[ωB97X-D3(BJ)] product complex of the gas-phase protolysis Cu(P(CH3)3)(acac) + HI → Cu(P(CH3)3)I + Hacac, singlet; Hacac: acetylacetone (enol), acac: acetylacetonate: copper–oxygen distance for the bond that the reaction cleaves = 2.90 Å, Mayer bond order of the Cu–O bond broken in the reaction = 0.02, hydrogen–iodine distance for the bond that the reaction cleaves = 4.28 Å, Mayer bond order of the H–I bond broken in the reaction = 0.00, distance between the Cu and I atoms that become bonded in the reaction = 2.41 Å, Mayer bond order for the copper–iodine bond established in the course of the reaction = 0.94